First-principles data

formula & symmetry & case & method & remark & result \\
\hline
AuFeI$_4$ & No. 82 & at the lattice parameters of AgFeI$_4$ & DFT (r2SCAN) & - & wavenumber of the lowest-lying optical phonon at the Brillouin zone centre (negative if imaginary) 21.19 1/cm \\
Ga$_3$Al$_2$N$_4$Sb & No. 160 & - & PBEsol+D3(BJ) & doubtful & average DOS within approximately ±0.2 eV of the Fermi level 0.146 states/eV per atom \\
Cs2SeN2 & R-3m & - & PET-MAD-S 1.6+D3(BJ) (machine-learned potential) & - & elastic constant C$_{44}$ 7.85 GPa; ν (Hill average) 0.242; longitudinal sound speed in the polycrystalline material 2.627 km s⁻¹; speed of sound (shear waves, polycrystal) 1.532 km s⁻¹; Debye temperature (elastic) 161.0 K \\
Ru$_2$Ir & No. 187 & - & DFT-LDA & - & average DOS within approximately ±0.2 eV of the Fermi level 0.818 states/eV per atom \\
HfTiMoCo & No. 99 & - & PBEsol+DMFT & - & maximum long-time d-shell magnetic moment in the paramagnetic phase 0.299 μ_B; largest instantaneous d-shell moment m$_{inst}$ 1.758 μ_B; quasiparticle mass renormalization 1.321 \\
Al$_3$P$_2$As & No. 119 & - & WC & - & ΔH$_f$ -0.5 eV atom⁻¹ \\
TlGeI3 & R-3 & on the lattice of TlSnI3 & DFT (r2SCAN) & - & wavenumber of the lowest-lying optical phonon at the Brillouin zone centre (negative if imaginary) 12.66 1/cm \\
monoclinic Li2ThBr2I4 & C2/m, no. 12 & - & DFT (PBEsol) & doubtful & m$_e$* 1.53 m_0 \\
Pd3Sn2S2 & R-3m & - & hybrid DFT (HSE06) & - & ΔH$_f$ -0.5 eV atom⁻¹ \\
K$_2$TiTaO$_6$ & No. 225 & - & DFT (PBEsol) & - & ΔH$_f$ -2.5 eV atom⁻¹ \\
TiRuAl$_6$ & No. 123 & - & HISS & - & wavenumber of the lowest-lying optical phonon at the Brillouin zone centre (negative if imaginary) 125.8 1/cm \\
NaCd$_2$GaSe$_4$ & No. 121 & - & DFT (r2SCAN) & - & volume 28 A^3/atom \\